{"formula": "the reaction CH3NHC* → CH2NHC* + H* on Ru(10-11)", "xc": "optB88-vdW//rev-vdW-DF2", "remark": "not checked against measurements", "reaction energy (each species adsorbed separately) [eV]": 0.07}
{"formula": "dissociation of adsorbed CHCHC into adsorbed CCHC and H on Rh(211)", "xc": "RPBE//rev-vdW-DF2", "remark": "not checked against measurements", "reaction energy (each species adsorbed separately) [eV]": 0.50}
{"formula": "elementary step *BH → *B + *H on Ir(111)", "xc": "rev-vdW-DF2", "remark": "not checked against measurements", "reaction energy (each species adsorbed separately) [eV]": 0.23}
{"formula": "Cl-terminated α-cristobalite SiO2(101) (4.9 Cl/nm²)", "case": "reaction BuSH → SBu* + H* (by S-H scission, opening one of the surface's Si-O bonds; BuSH = butanethiol), 1.63 nm² surface unit cell", "xc": "HSE06-D3(BJ)//r²SCAN+rVV10", "remark": "not checked against measurements", "reaction energy (from the separated reactants to the adsorbed products) [eV]": 0.91}
{"formula": "dissociation of adsorbed CHOH into adsorbed HCO and H on Mo(321)", "xc": "optB88-vdW//rev-vdW-DF2", "remark": "not checked against measurements", "reaction energy (each species adsorbed separately) [eV]": -1.53}
{"formula": "F-terminated Si(100)-(2×1) (one F per dimer atom)", "case": "etch step (*Si)2(*SiF)SiF + HF(g) → (*Si)2SiF2 + *SiHF (HF breaking the Si-Si dimer bond; doped with As; As in place of a subsurface Si, two bonds from the site), 1.18 nm² supercell", "xc": "HSE06-D3(BJ)//r²SCAN+rVV10", "remark": "not checked against measurements; a state is metallic, and so sensitive to the k-mesh; for very heavy doping, and the dopant's effect is uncertain by about 0.1 eV; its electronic state is in doubt", "reaction energy (from the separated reactants to the product) [eV]": -1.28}
{"formula": "reaction Mo(N(CH3)2)2(NH3)* → Mo(HN(CH3)2)(N(CH3)2)(NH2)* on Mo/N-terminated β-Mo2N(001)", "xc": "optB88-vdW//rev-vdW-DF2", "remark": "this method puts whole depositions too far uphill", "reaction energy (each species adsorbed separately) [eV]": -0.06}
{"formula": "reaction Ir(CH3C(O)CHC(CH2)O)(acac)2* → Ir(acac)2* + CH3C(O)CHC(CH2)O* on Si-terminated IrSi(011) (axes b < a < c)", "case": "acac: acetylacetonate", "xc": "rev-vdW-DF2", "remark": "this method puts whole depositions too far uphill", "reaction energy (each species adsorbed separately) [eV]": -2.27}
{"formula": "a-Al2O3 with an OH site density of 7.2 sites/nm²", "case": "reaction [C6H6N]* + Mo(cht)(CO)3 → [C6H6N]Mo(cht)(CO)2* + CO (Mo(cht)(CO)3 = tricarbonyl(cycloheptatriene)molybdenum) at a full inhibitor layer of aniline (bound by aniline + OH* → C6H6N* + H2O; 4.5 per nm²), less one molecule per cell,, 1.11 nm² surface unit cell", "xc": "ωB97M-V//r²SCAN+rVV10", "remark": "not checked against measurements; one patch of a glass that a learned potential made; the slab has a lower form", "reaction energy (from the separated reactants to the separated products) [eV]": 0.54}
{"formula": "surface reaction AlI(ads) + H(ads) → Al(ads) + HI(ads) on Al/Ir-terminated IrAl(110)", "xc": "r²SCAN+rVV10//rev-vdW-DF2", "remark": "this method puts whole depositions too far uphill", "reaction energy (each species adsorbed separately) [eV]": 2.21}